Crystal & Symmetry & Case & Theory & Remark & Isotropic ³¹P hyperfine coupling a [MHz] & Axial ³¹P hyperfine coupling b (A∥ = a + 2b) [MHz] \\
\hline
zinc-blende Si0.5Ge0.5 & F-43m, cubic & nearest-neighbor P(Ge)–Sb(Si) pair, an ordered alloy, charge +1, spin 1/2, about C3v symmetry, nucleus: P with 3 Si at 2.29 Å and 1 Sb at 2.76 Å, part of the defect and with the most spin & DD-PBE0 on HSE06 geometries & the isotropic part lacks core polarization & 464 & 72.4 \\
GaP & - & Ti(Ga), charge -1, spin 1, about Td symmetry, nucleus: P with 3 Ga at 2.33 Å and 1 Ti at 2.45 Å, 2.45 Å from the atom with the most spin, mean of 4 alike & DD-PBE0 on HSE06 geometries & the isotropic part lacks core polarization & -44.7 & -1.14 \\
Si2N2O & Cmc2_1, orthorhombic & nearest-neighbor C(N)–P(Si) pair, charge +1, spin 1/2, about C1 symmetry, nucleus: P with 1 O at 1.56 Å, 2 N at 1.63 to 1.65 Å and 1 C at 1.73 Å, part of the defect, 1.73 Å from the atom with the most spin & r2SCAN on HSE06 geometries & the isotropic part lacks core polarization & -76.8 & 3.69 \\
zinc-blende InP & F-43m & vacancy of P next to interstitial H, charge +1, spin 1/2, about Cs symmetry, nucleus: P with 4 In at 2.55 to 2.60 Å, 2.6 Å from the atom with the most spin & r2SCAN on HSE06 geometries & this charge is never the stable one; the isotropic part lacks core polarization & 102 & 13.4 \\
beta-Si3N4 & - & nearest-neighbor Mg(Si)–P(Si) pair, charge +1, spin 1, about C1 symmetry, nucleus: P with 4 N at 1.57 to 1.69 Å, part of the defect, 3.58 Å from the atom with the most spin & PBEsol on HSE06 geometries & the isotropic part lacks core polarization; in a test radical the isotropic part was over 25% off the all-electron value & -2.62 & 0.38 \\
4H-SiC & - & phosphorus incorporated on the carbon sublattice paired with vanadium incorporated on the silicon sublattice, 4H polytype, charge +1, spin 1/2, on the quasi-cubic site of C and the quasi-cubic site of Si, about Cs symmetry, nucleus: P with 3 Si at 2.17 Å and 1 V at 2.31 Å, part of the defect, 2.31 Å from the atom with the most spin & HSE & the isotropic part lacks core polarization & -81.9 & -3.20 \\